crystal, symmetry, system, theory, remark, result
O_i in a-In-Ga-Zn-O (In:Ga:Zn = 1:4:1), -, "at a site where it rests at charge 0 as a peroxide ion, with O bonded to Ga at 1.92 Å, Ga at 1.95 Å, and O bonded to Ga at 2.03 Å, Zn at 2.06 Å", HSE06 (relaxed in HSE06), "a learned potential made the glass; not checked against measurements, and a related check on crystals missed; one site in one model; includes a lasting rearrangement of the glass", transition level below conduction band (0/-1) 0.82 eV; transition level below conduction band (-1/-2) 1.64 eV; transition level above valence band (0/-2) 1.84 eV; transition level above valence band (-1/-2) 1.43 eV
Rh(acac)3 adsorbed on Rh(111) precovered with 3.2 C2H5 per nm², -, "1.57 nm² cell, acac: acetylacetonate", r2SCAN+rVV10//rev-vdW-DF2, the same calculation in rev-vdW-DF2 missed its lab check on clean surfaces; the slab's lower magnetic state isn't used, adsorption energy (negative if bound) -2.49 eV; change in adsorption energy from the clean surface (positive if weaker) 0.78 eV
"amorphous multicomponent oxide with In, Ga and Zn cations in a mole ratio of 5:1:3", -, "In atom (neighbours O at 2.04, 2.11, 2.22 and 2.23 Å; H at 1.84 Å; nearest metal In at 3.14 Å; 1.84 Å from the defect) at an O vacancy with one H 2.5 Å away (charge -1; as H on metal; the missing O was bonded to 2 In, 1 Ga and 1 Zn; the metals nearest to the vacant site are In at 1.8 Å, In at 1.9 Å, In at 2.7 Å, In at 3.3 Å and Ga at 3.6 Å)", LAK on r2SCAN geometries, "such values missed their lab check, which had only other elements; a learned potential made the glass; it may ionize in a larger cell; metals trap two of the electrons, and in HSE06 such forms are almost never as stable as charge +1", quadrupole coupling C_Q of ¹¹⁵In 273 MHz; field-gradient asymmetry η 0.57
OH-terminated amorphous SiO2 (4.1 OH nm⁻²), -, "band of the O-H stretch of OH bonded to Si (2 modes per cell) at the reacting site after the step O-H* + O-Ru(C5H5)* → (O)2Ru* + CpH (earlier: RuCp2 binds at O-H and loses Cp as CpH), 1.5 nm² cell", rev-vdW-DF2, "such values missed their lab check in r2SCAN+rVV10; one small patch, and a learned potential made the glass; the product may have lower forms", harmonic wavenumber (intensity-weighted mean) 3713 cm-1
"Ir(111), with a quarter layer of O in fcc hollows (2×2)", -, "O atom (bonded to H and Si, and to Ir of the surface; donating an H bond to O) of intact adsorbed SiMe3(OH), coverage 0.98 per nm²", r2SCAN ΔSCF on r2SCAN+rVV10 geometries, not checked against measurements, "core-level O 1s binding-energy shift (relative to O bonded to H and Si in gaseous SiMe3(OH), after adding the adsorbate-free surface's work function) -0.29 eV; initial-state part of the O 1s shift (relative to O bonded to H and Si in gaseous SiMe3(OH), after adding the adsorbate-free surface's work function) 2.58 eV; final-state (screening) part of the O 1s shift (relative to O bonded to H and Si in gaseous SiMe3(OH), after adding the adsorbate-free surface's work function) -2.87 eV"
"amorphous multicomponent oxide with In, Ga and Zn cations in a mole ratio of 2:3:1", -, "O atom (neighbours Ga at 1.81 Å (which has 3 O), Ga at 2.08 Å (5 O), In at 2.12 Å (5 O); 2.86 Å from the defect) at an O vacancy with one H 2.3 Å away (charge 0; as H on metal; the missing O was bonded to 2 In and 1 Ga; the metals nearest to the vacant site are Ga at 1.6 Å, In at 1.9 Å, In at 3.3 Å, In at 3.4 Å and Ga at 3.6 Å)", HSE06 on r2SCAN geometries, not checked against measurements; a learned potential made the glass; this form is never the stable one in HSE06, isotropic ¹⁷O hyperfine coupling -47.3 MHz; principal ¹⁷O hyperfine value (smallest in size) -30.2 MHz; principal ¹⁷O hyperfine value (middle in size) -30.7 MHz; principal ¹⁷O hyperfine value (largest in size) -81.1 MHz
β-Si3N4(0001) with 6.0 NH2 and 6.0 NH per nm², -, "band of the Si-N stretch of NH2 bonded to Si (2 modes per cell) at the reacting site after the step N-H* + HfCp(NMe2)3 → N-Hf(C5H5)(NMe2)2* + HNMe2, 1.5 nm² cell", PBEsol, such values missed their lab check in r2SCAN+rVV10; the product may have lower forms, harmonic wavenumber (intensity-weighted mean) 838 cm-1
zinc-blende Ge0.5Si0.5, F-43m, "Rh_Si, ordered model, neutral, 1 unpaired electron, 1e20 defects/cm³", r2SCAN + T-matrix and Boltzmann transport, "this method missed its lab check; leaves out scattering by the defect's spin or reorientation; rough, as its electronic state depends on the k-points; the real, disordered material conducts heat much less well", mean phonon-defect scattering rate (0.5 THz) 0.29 ns⁻¹; mean phonon-defect scattering rate (1 THz) 11 ns⁻¹; mean phonon-defect scattering rate (1.5 THz) 450 ns⁻¹; mean phonon-defect scattering rate (2 THz) 110 ns⁻¹; mean phonon-defect scattering rate (3 THz) 91 ns⁻¹; mean phonon-defect scattering rate (4 THz) 86 ns⁻¹
vanadium nitride, P-6m2, "F_i, under 1 bar of F2, if no compound forms", RPBE on rescaled r2SCAN geometries, not checked against measurements, log10 of the solubility in F atoms per host atom (100 °C) -39.9; log10 of the solubility in F atoms per host atom (400 °C) -24.5; log10 of the solubility in F atoms per host atom (800 °C) -17.3
theta-Al2O3, C2/m, "Hf on Al's site next to a vacancy of Al, charge 0, spin 1, on the Al site with 4 O at a mean 1.77 Å and the Al site with 4 O at a mean 1.77 Å, about Cs symmetry, nucleus: O with 3 Al at 1.76 to 1.88 Å, 2.67 Å from the atom with the most spin, mean of 2 alike", HSE06, the ground state is unsure, principal ¹⁷O hyperfine value (smallest in size) 1.24 MHz; principal ¹⁷O hyperfine value (middle in size) 1.30 MHz; principal ¹⁷O hyperfine value (largest in size) -5.16 MHz; core-polarization part of the isotropic ¹⁷O hyperfine coupling 1.64 MHz
"HfSSe-on-SnS2 bilayer, with the HfSSe layer ordered Se-Hf-S upward, going from AbC AcB to AbC BaC stacking by sliding", -, "sites lettered from the bottom, anions in capitals, strained to a common lattice", optB86b-vdW, not checked against measurements, lattice constant 3.669 Å; change in the electrostatic potential step (vacuum above minus below) -133.0 mV; switchable 2D polarization (half the magnitude of the change in the vertical dipole per area) 0.589 pC/m
ordered Mg0.5Zn0.5O, Pmc21, "As_Mg, an ordered alloy, in the growth that favours it most, with chemical potentials relative to the elements of 0 eV for As and -3.64 eV for Mg", r2SCAN with HSE06 band edges, the host itself is unstable; the chemical potentials are unsure; not checked against measurements, formation energy with Fermi level at valence band top (charge +2) -2.75 eV; formation energy with Fermi level at valence band top (charge +1) -1.24 eV; formation energy with Fermi level in mid gap 0.69 eV
N on O's site with added H near the interface of amorphous Al2O3 on β-Ga2O3(-201), -, 1.1 Å into the β-Ga2O3 from interface 1, HISS, one site in one model; not checked against measurements, binding energy (positive if bound) relative to a free H atom (charge 0 before and after) 4.25 eV; binding energy (positive if bound) relative to a free H atom (Fermi level at mid-gap of β-Ga2O3) 4.25 eV; binding energy (positive if bound) relative to a free H atom (Fermi level at the CBM of β-Ga2O3) 2.62 eV
ordered AlSb0.75As0.25, P-43m, "Br_Sb, an ordered alloy", r2SCAN+rVV10, -, Bader charge of the Br atom (defect charge +2) -0.87 e; Bader charge of the Br atom (defect charge 0) -0.92 e
monoclinic hafnium oxide, -, "(N_O–Ca_Hf) defect complex, charge +2, spin 1/2, on the O site with 3 Hf at a mean 2.08 Å, about C1 symmetry, nucleus: Hf with 7 O at 2.05 to 2.22 Å and 1 N at 2.60 Å, 2.6 Å from the atom with the most spin", r2SCAN on HSE06 geometries, the isotropic part lacks core polarization, isotropic ¹⁷⁷Hf hyperfine coupling a -2.22 MHz; axial ¹⁷⁷Hf hyperfine coupling b (A∥ = a + 2b) 1.88 MHz
NiCl2(g) + SiH4(g) → Ni(s) + SiCl2(g) + 2 H2(g), -, -, RPBE//rev-vdW-DF2, "this method missed its lab check, putting depositions too far uphill", electronic reaction energy -1.04 eV; reaction free energy with each gas at 1 bar (200 °C) -1.58 eV; reaction free energy with each gas at 1 bar (300 °C) -1.67 eV; reaction free energy with each gas at 1 bar (400 °C) -1.77 eV
zinc-blende silicon carbide, -, "(V_Si–C_Si) defect complex, 3C polytype, charge -1, spin 3/2, about Cs symmetry, nucleus: C with 1 C at 1.67 Å and 3 Si at 1.91 to 1.93 Å, 2.55 Å from the atom with the most spin", r2SCAN on HSE06 geometries, in a test radical the isotropic part was over 25% off the all-electron value, isotropic ¹³C hyperfine coupling a 17.4 MHz; axial ¹³C hyperfine coupling b (A∥ = a + 2b) 1.67 MHz
paraguanajuatite (bismuth selenide), -, "Ca_Bi, in the growth that favours it most, with chemical potentials relative to the elements of -4.65 eV for Ca and -1.09 eV for Bi", r2SCAN+rVV10 with HSE06 band edges, not checked against measurements, formation energy with Fermi level at valence band top (charge +1) 1.48 eV; formation energy with Fermi level at valence band top (charge -1) 0.74 eV; formation energy with Fermi level in mid gap 0.33 eV
Ge(100)-(2×1):H (one H on each dimer atom) with 1.6 H per nm² replaced by Br, -, "reaction H(surface) + HBr(g) → Br(surface) + H2(g), 1.28 nm² cell", RPA@PBEsol//r2SCAN+rVV10, r2SCAN+rVV10 missed its lab check on metals, mean reaction energy (from zero up to this coverage) -0.88 eV
wurtzite GaN, P63mc, "interstitial Ta, net spin 1 μB at charge +2 and 0 μB at charge +1, in a metastable form at charge +2", HSE06, the same atoms are lower as another defect; such values missed their lab check, emission width at 0 K (electron capture at charge +2) 0.32 eV; emission width at 0 K (hole capture at charge +1) 0.28 eV
O interstitial in amorphous In-Zn-O (In:Zn = 1:3), -, "charge -2, as an oxide ion, with O bonded to Zn at 1.96 Å, Zn at 1.97 Å, In at 2.16 Å", r²SCAN, a learned potential made the glass, "highest harmonic wavenumber of the defect's atoms, with the host held 504 cm-1; Bader charge of that O -1.30 e"
gallium phosphide, -, "Pt_Ga, net spin 0 μB at charge -1 and 1 μB at charge -2", DD-r2SCAN, "the spin is unsure; a lower electronic state was found; the carrier changes its orbital on the way; such barriers missed their lab check, and real ones can be far lower", classical capture barrier from the configuration-coordinate curves (electron capture at charge -1) 0.90 eV; Marcus capture barrier (electron capture at charge -1) 0.39 eV
otherwise clean GaAs(110), -, "reaction CH3* + H* → CH4(g) (recombinative desorption) at two bonded surface atoms (In-CH3 and As-H), 1.35 nm² cell", HSE06-D3(BJ)//r2SCAN+rVV10, not checked against measurements, "reaction energy (to the separated products) -0.34 eV; reaction energy (to the adsorbed products, before desorption) -0.58 eV; desorption energy of the gaseous product 0.24 eV"
tantalum nitride, P-62m, "Cu_Ta, the lowest of the inequivalent sites, rich limits set by the pure elements or spontaneous vacancies, ignoring other compounds", RPBE on r2SCAN geometries, not checked against measurements; may not be converged with the cell's size, "solution energy (Ta-rich, Cu from bulk Cu) 3.20 eV; solution energy (N-rich, Cu from bulk Cu) 1.23 eV"